Calculated properties

At the LDA level, the (110) surface of MgHfIr2 (P4/mmm) (4.5 Å film) shows a work function of 4.3 eV.

According to HSEsol, a (10-10)-oriented NbMoCo₄ surface (No. 164) (4.0 Å film) (remark: doubtful) has a work function of 3.9 eV.

At the PBEsol level, a film, in (10-10) orientation, of TiV₂ (about 13 Å thick, with Ta for the outermost V) shows a work function of 4.1 eV.

According to HSE06, a film, in (0001) orientation, of MnIr₂Al₄ (about 13 Å thick (on the ordered crystal's own axes), with In for the outermost Al) (remark: doubtful) has a work function of 3.8 eV.

At the PBEsol level, a (10-10)-oriented V₄In₂CN surface (No. 164) (10.3 Å film) shows a work function of 3.8 eV.

At the r2SCAN level, the (100) surface of La4RuIr (Cmmm) (4.7 Å film) shows a work function of 2.8 eV.

According to r2SCAN, a (11-20)-oriented RhPd₂In₆ surface (No. 164) (6.7 Å film) has a work function of 4.3 eV.

At the TM level, a (11-20)-oriented SrAuAs surface (No. 194) (11.1 Å film) shows a work function of 3.7 eV.

At the HSEsol level, the (110) surface of TiTa2Ru4Al (P4/mmm) (10.9 Å film) shows a work function of 4.7 eV.

According to PBEsol, a (10-10)-oriented Sc₃RhAl₃Sn₂ surface (No. 189) (6.0 Å film) has a work function of 3.9 eV.

According to PBEsol, a (110)-oriented CoAg₃Zn₄ surface (No. 123) (6.0 Å film) has a work function of 4.5 eV.

At the rev-vdW-DF2 level, a (101)-oriented BaCaPb surface (No. 129) (13.3 Å film) shows a work function of 3.7 eV.

At the HSE06 level, the (110) surface of La3Ni4Si2 (C2/m) (14.9 Å film) shows a work function of 3.4 eV.

At the r2SCAN level, S substituting for Cl in a sheet of TeAsCl (1 in 12) (remark: doubtful) shows a work function of 5.4 eV.

At the HSE06 level, a (101)-oriented Nb₄BSi surface (No. 124) (7.6 Å film) shows a work function of 3.5 eV.

According to PBEsol, a (11-20)-oriented ScZrP₂ surface (No. 166) (9.2 Å film) has a work function of 3.9 eV.

According to r2SCAN+rVV10, a (110)-oriented Fe₅O₈ surface (No. 12) (14.3 Å film) has a work function of 5.7 eV.

According to HSE06, a 2D form of Ti₂ZrMoSe₈ (No. 12) (1 layer) has a work function of 5.7 eV.

At the r2SCAN level, the (110) surface of Ti5Ni3 (P4/mmm) (4.2 Å film) shows a work function of 3.9 eV.

According to HSE06, the (110) surface of Ti2Nb2CN3 (P4mm) (8.7 Å film) has a work function of 3.0 eV.

According to PBEsol, a (110)-oriented Ta₂WMo surface (No. 99) (6.8 Å film) has a work function of 4.8 eV.

According to r2SCAN, a (100)-oriented Ba₅O₄ surface (No. 87) (8.7 Å film) has a work function of 2.1 eV.

According to r2SCAN, a (010)-oriented beta-RbCO₂ surface (16.9 Å film) has a work function of 3.9 eV.

At the HSE06 level, a (100)-oriented Lu₂Cu₂In surface (No. 127) (7.2 Å film) shows a work function of 3.4 eV.

At the r2SCAN level, a (100)-oriented HfAu₅ surface (No. 12) (13.2 Å film) shows a work function of 5.0 eV.

At the HSEsol level, a (11-20)-oriented V₄InGaC₂ surface (No. 187) (7.4 Å film) shows a work function of 3.8 eV.

At the r2SCAN level, a (100)-oriented Y₂Pd₂Al surface (No. 127) (11.1 Å film) shows a work function of 3.1 eV.

At the WC level, a (10-10)-oriented La₃Pd₆Zn₂Al surface (No. 164) (9.8 Å film) shows a work function of 3.1 eV.

At the r2SCAN level, a (110)-oriented fluorite-type PtSn₂ surface (9.1 Å film) shows a work function of 4.5 eV.

According to LDA, a (11-20)-oriented Zr₃N₂ surface (No. 160) (8.0 Å film) has a work function of 3.5 eV.

According to PBEsol, the (110) surface of MgHf4Zr5 (P4/mmm) (8.9 Å film) has a work function of 3.9 eV.

According to r2SCAN, the (100) surface of BaMgAuGa2 (Imm2) (11.1 Å film) has a work function of 3.5 eV.